Computed values

According to r²SCAN-D4//ωB97X-D3(BJ), the gas-phase proton-transfer reaction B(CH3)3 + CH3SH → B(CH3)2(SCH3) + CH4 (remark: the same calculation in ωB97M-V missed its lab check on activation energies) has an activation enthalpy at 298 K relative to the separated reactants on the singlet surface of 65.5 kJ mol⁻¹.

At the DD-PBE0 on HSE06 geometries level, the Si_{Ga}–Si_{Ga} center in GaP (charge +1, spin 1/2, about C2v symmetry, nucleus: Ga with 4 P at 2.36 to 2.37 Å, 6.69 Å from the atom with the most spin, mean of 2 alike) (remark: the isotropic part lacks core polarization) shows an A_iso(⁶⁹Ga) of 10.1 MHz and an anisotropic part (A∥ − a_iso)/2 of the ⁶⁹Ga hyperfine interaction of 0.19 MHz.

According to r²SCAN-D4//ωB97X-D3(BJ), SiHCl3(g) + Si(CH3)3(N(CH3)2)(g) → SiCl3N(CH3)2(g) + SiH(CH3)3(g) (remark: not checked against measurements) has a 298 K reaction enthalpy of -19.7 kJ mol⁻¹.

According to hybrid DFT (HSE06), the Mn_{Ga}–O_{N} center in GaN (charge +1, spin 2, about Cs symmetry, nucleus: Ga with 4 N at 1.94 to 1.95 Å, 3.11 Å from the atom with the most spin, mean of 2 alike) (remark: the isotropic part lacks core polarization) has an A_iso(⁶⁹Ga) of 13.7 MHz and an anisotropic part (A∥ − a_iso)/2 of the ⁶⁹Ga hyperfine interaction of 1.03 MHz.

According to hybrid DFT (HSE06), a vacancy of O next to a vacancy of Si in alpha-quartz SiO2 (P3221) (in its lowest form at each charge) (remark: depends on the cell's size; not checked against measurements) has a change in defect formation energy at -1.5% volumetric strain under hydrostatic deformation, charge state 0 of -117 meV, an E_form(ε_biax = -2%) − E_form(ε_biax = 0), (001) plane, q = 0 of 118 meV and an E_form(ε = -1%) − E_form(ε = 0), uniaxial σ ∥ [100], q = 0, lowest-energy orientation of -93 meV.

According to PBEsol on HSE06 geometries, the Mg_{Hf}–Sn_{Hf} center in baddeleyite-type HfO2 (charge -1, spin 1/2, about C1 symmetry, nucleus: O with 1 Sn at 2.04 Å and 2 Hf at 2.07 to 2.18 Å, 2.72 Å from the atom with the most spin) (remark: this charge is never the stable one) has a ¹⁷O Fermi contact term of -5.55 MHz, an electron–nuclear dipolar coupling constant T for ¹⁷O (A∥ = A_iso + 2T) of -11.3 MHz, a nuclear quadrupole coupling constant of ¹⁷O of -3.35 MHz and a Voronoi spin population of the atom of 0.070 electrons.

According to ωB97M-V//ωB97X-D3(BJ), the encounter complex of Al(CH3)3 and (CH3)2NNH2 in the gas-phase protolysis yielding Al(CH3N(CH3)NH)(CH3)2 and CH4 (spin singlet) (remark: not checked against measurements) has an enthalpy change from the free reactants at 298 K of -113.0 kJ mol⁻¹.

At the r²SCAN with semicore states level, an O atom (bonded to 3 In at 2.07 Å) in a-In-Zn-O (cation ratio In:Zn = 5:1) (no defects, quench #4) (remark: such values missed their lab check; a learned potential made the glass) shows an electric quadrupole coupling constant C_Q of the O-17 nucleus of 5.83 MHz.

At the HSE06-D3(BJ)//r²SCAN+rVV10 level, the etch reaction MnCl2(s) + 2 H2O(g) → Mn(OH)2(g) + 2 HCl(g) of MnCl2 (bulk) (R-3m) (remark: only r2SCAN+rVV10 has a lab check's verdict) shows an overall reaction energy, normalized per atom removed of 4.33 eV.

At the r²SCAN+rVV10 level, scandium and vanadium co-doped Hf0.5Zr0.5O2, antipolar orthorhombic phase (Pbca), at 9.38% and 9.38% of cation sites, respectively (zero pressure, one Hf13Zr13Sc3V3O64 SQS) shows an ECN of V of 5.1, an average bond length of V of 1.896 Å, an ECN of O of 3.3 and an average bond length of O of 2.099 Å.

At the transition-state theory with Eckart tunneling on PW6B95-D3(BJ)//ωB97X-D3(BJ) level, the gas-phase abstraction Ru(acac)3 + H → Ru(CH3C(O)CHC(CH2)O)(acac)2 + H2 (acac: acetylacetonate) (remark: not checked against measurements) shows a decadic logarithm of the reaction rate constant in cm³ per molecule per second at 100 °C in the high-pressure limit of -13.2, a decadic logarithm of the reaction rate constant in cm³ per molecule per second at 200 °C in the high-pressure limit of -12.8, a decadic logarithm of the reaction rate constant in cm³ per molecule per second at 300 °C in the high-pressure limit of -12.4 and a decadic logarithm of the reaction rate constant in cm³ per molecule per second at 400 °C in the high-pressure limit of -12.1.

According to r²SCAN+rVV10, the reaction O-H* + TaCl5 → O-TaCl4* + HCl (first ligand exchange) on hydroxylated h-La2O3(0001) with 10.0 OH/nm² (1.20 nm² slab cell) (remark: the saddle covers only a later part of the step; the saddle may be that of another motion) has a TS distance between the H and Cl atoms that become bonded of 1.29 Å, a TS distance between the Ta and O atoms that become bonded of 1.74 Å, a TS bond length of the O–H bond that is cleaved of 2.53 Å, a TS bond length of the Ta–Cl bond that is cleaved of 5.38 Å and a lower bound on the imaginary mode frequency at the first-order saddle point of 246 cm⁻¹.

At the RPBE//rev-vdW-DF2 level, the reaction RuF* → Ru* + F* on Ru/Si-terminated CsCl-type RuSi(110) precovered with 14.4 Ru per nm² (simulation cell of 0.97 nm² in the surface plane) (remark: this method puts whole depositions too far uphill; the surface itself rearranges; the program warned about an electronic state) shows a reaction energy for separately adsorbed reactants and products of 0.20 eV.

At the r²SCAN+rVV10 level, Au on Pb's site in galena (PbS) (Fm-3m) shows an Au–S nearest-neighbour bond length for charge -1 of 2.33 Å and an Au off-site displacement, q = -1 of 1.42 Å.

At the BEEF-vdW on rev-vdW-DF2 geometries level, an ordered monolayer of the sulfonic acid C10H5F17O3S (R-SO3H → RSO3* + H*, R = 1H,1H,2H,2H-perfluorodecyl, H* on a surface anion) on bare wurtzite ZnO(10-10) (remark: not checked against measurements; a small difference, which magnifies errors) shows an incremental reaction energy per added molecule (1.99 → 2.39 nm⁻², negative if exothermic) of -3.0 eV and an incremental reaction energy per added molecule (2.39 → 2.98 nm⁻², negative if exothermic) of -4.4 eV.

According to CCSD(T)//ωB97X-D3(BJ), the gas-phase dissociative electron attachment e⁻ + MoCpH(CO) → MoCp(CO)⁻ + H (remark: not checked against measurements; some of this molecule's thresholds have a large triples correction; a ground state's spin is unsure) has a thermochemical threshold Eth(0 K) of 1.98 eV.

At the PBEsol ΔSCF on HSE06 geometries level, a Si atom (bonded to 1 F at 1.62 Å and 3 Si at 2.34 to 2.46 Å; bonded to the added F; 1.2 Å into the Si from the interface) at an O vacancy with added 2 F (charge 0; 1.5 Å into the amorphous Si4O5N2 from the interface) in a stack of Si4O5N2 on Si(001) (remark: atoms' shifts narrowly missed their lab check; one small model of the interface; the frozen core made Si's shifts 12% too large in test molecules) shows a silicon 2p core-electron binding energy relative to its average inside the Si with the defect absent of 1.07 eV, an initial-state term of the Si 2p XPS chemical shift, measured from the mean peak position within the Si layer of the defect-free model of 0.77 eV and a final-state shift ΔEFS(Si 2p) from the mean line inside defect-free Si of 0.30 eV.

According to HSE06-D3(BJ) on r²SCAN+rVV10 geometries, an antiparallel bilayer of GaSe-type AlS on HfS2 in AbC BaaB stacking (sites lettered from the bottom, anions in capitals, strained to a common lattice) (remark: not checked against measurements) has a change in electrostatic potential from the bottom vacuum to the top vacuum of -4.8 mV.

At the DFT (r2SCAN) level, a Si vacancy with N in place of C beside it near the interface of nitrided SiO2 on the polar faces of 4H-SiC (interface 1, nitrided SiO2 against the Si face ((0001)) of 4H-SiC, 3.2 Å into the 4H-SiC) (remark: one site in one model; the same calculation in HSE06 missed its lab check) shows a defect level (-1/-2) above EV of 4H-SiC of 1.73 eV and a defect level (-2/-3) above EV of 4H-SiC of 2.41 eV.

According to r²SCAN molecular dynamics, the As primary knock-on atom (PKA) in AlAs (F-43m, No. 216) (primary knock-on atom with 4 bonds to Al, given 18.8 eV of kinetic energy along [0.32 -0.48 1], 26° from head-on with a bonded neighbor, aimed 1.1 Å wide of the Al atom 2.2 Å ahead, one 144-atom simulation at 0 K) has a recoil atom kinetic energy after 59.64 fs of 3.89 eV, a recoil atom kinetic energy after 90.49 fs of 1.21 eV, a recoil atom kinetic energy after 134.32 fs of 0.51 eV, a recoil atom kinetic energy after 202.5 fs of 0.19 eV, a recoil atom kinetic energy after 299.89 fs of 1.33 eV and a recoil atom kinetic energy after 450.99 fs of 1.98 eV.

At the HSE06 (relaxed in HSE06) level, H interstitial in 3:1:2 (In:W:Zn) amorphous In-W-Zn oxide (N = 155 atoms, sample 3, EF − E_CBM = 0, with respect to ½H2) (remark: a learned potential made the glass; not checked against measurements) shows a min. E_f over sites (charge state +1) of -0.77 eV and a defect formation energy at the lowest-energy site (q = -1, only the hydride counted for q = -1) of 0.15 eV.

According to DFT (r2SCAN), Mo_{Ni} in NiSi2 (Fm-3m, No. 225) (element-rich limits at μi = μi(pure element) or where a vacancy formation energy reaches zero, other compounds neglected) (remark: not checked against measurements) has a defect formation energy of dissolved Mo, Ni-rich chemical potentials, bulk Mo reference of 0.86 eV and a defect formation energy of dissolved Mo, Si-rich chemical potentials, bulk Mo reference of 0.52 eV.

At the HSE06-D3//r²SCAN+rVV10 level, WCl5 adsorbed on bare rutile-phase TiO2(110) (coverage 0.87 per nm², reacted: split into WCl3 (on O and Ti) and 2 × Cl (on Ti), 2 W-Cl bonds opened) (remark: not checked against measurements; depends on the slab's thickness; other products may be lower) shows an adsorption energy of the reacted state relative to the gas-phase molecule (negative if exothermic) of -3.59 eV.

According to rev-vdW-DF2, OH* on Ir(111) at an acac precoverage of 3.1 nm⁻² (1.61 nm² cell, acac: acetylacetonate) (remark: the layer rearranges into a lower form than its reference; an adsorbed state may be short-lived; the layer has a lower arrangement that the search missed; the search may have missed a lower arrangement of the layer) has a shortest adsorbate-to-substrate O–Ir bond distance of 1.98 Å and an intra-adsorbate O–H bond length of 0.99 Å.